When monoclinic lithium metaborate (P2_1/c, #14) is calculated with PBEsol, the lowest zone-center optical phonon frequency (negative if imaginary) is 101.0 cm^-1, the mean electronic dielectric constant ε_∞ is 2.654 and the zero-frequency electronic refractive index (directional average) is 1.629.
When NbNiSi (F-43m) (at 3 GPa) is calculated with LDA, the lowest zone-center optical phonon frequency (negative if imaginary) is 273.6 cm^-1.
When hexagonal beryllium (P6_3/mmc, #194) is calculated with optB86b-vdW, the lowest zone-center optical phonon frequency (negative if imaginary) is 463.4 cm^-1.
We ran SevenNet-l3i5 (machine-learned potential) on CuZnO2 (R-3m) and found that its lowest zone-center optical phonon frequency (negative if imaginary) is -109.9 cm^-1.
We ran PET-OMat-S (machine-learned potential) on tetragonal ordered HgSe0.8Te0.2 (I-4m2, #119) and found that its lowest zone-center optical phonon frequency (negative if imaginary) is 19.91 cm^-1.
We ran r2SCAN on trigonal SnSi5 (P3m1, #156) and found that its lowest zone-center optical phonon frequency (negative if imaginary) is 71.62 cm^-1.
When OsAl2 (I4/mmm) (+1.6% biaxial strain in the (001) plane, other dimensions held) is calculated with PET-OMAD-S (machine-learned potential), the lowest zone-center optical phonon frequency (negative if imaginary) is 231.8 cm^-1.
When rhombohedral InAl6Sb7 (R3m, #160) is calculated with PET-OMat-S (machine-learned potential), the lowest zone-center optical phonon frequency (negative if imaginary) is 25.05 cm^-1.
We ran GFN1-xTB (tight binding) on cubic nickel disilicide (Fm-3m, #225) (+2% (111) biaxial strain) and found that its lowest zone-center optical phonon frequency (negative if imaginary) is 155.6 cm^-1.
We ran PET-OMat-S (machine-learned potential) on cubic ScZr2Al (Fm-3m, #225) and found that its lowest zone-center optical phonon frequency (negative if imaginary) is 121.0 cm^-1.
In experiments on unstrained Mg2SiO4 (olivine), the refractive index is 1.651 (at 589 nm, mean index). We ran PBEsol on spinel magnesium orthosilicate (-2.4% axial strain in the [110] direction) and found that its lowest zone-center optical phonon frequency (negative if imaginary) is 197.8 cm^-1, its mean electronic dielectric constant ε_∞ is 3.052 and its zero-frequency electronic refractive index (directional average) is 1.747.
When hexagonal GaInO3 (P6_3/mmc, #194) is calculated with MACE-MPA-0 (machine-learned potential), the lowest zone-center optical phonon frequency (negative if imaginary) is 81.27 cm^-1.
We ran PBE on chalcopyrite copper aluminum ditelluride (-2.4% axial strain in the [110] direction) and found that its lowest zone-center optical phonon frequency (negative if imaginary) is 56.74 cm^-1.
When hexagonal close-packed magnesium (-2.4% (11-20) biaxial strain) is calculated with r2SCAN, the lowest zone-center optical phonon frequency (negative if imaginary) is 134.8 cm^-1.
When trigonal ScCu2InO4 (P-3m1, #164) is calculated with SevenNet-l3i5 (machine-learned potential), the lowest zone-center optical phonon frequency (negative if imaginary) is 45.08 cm^-1.
We ran SevenNet-0 (machine-learned potential) on monoclinic Cd2CuGeO4 (Cm, #8) and found that its lowest zone-center optical phonon frequency (negative if imaginary) is 29.00 cm^-1.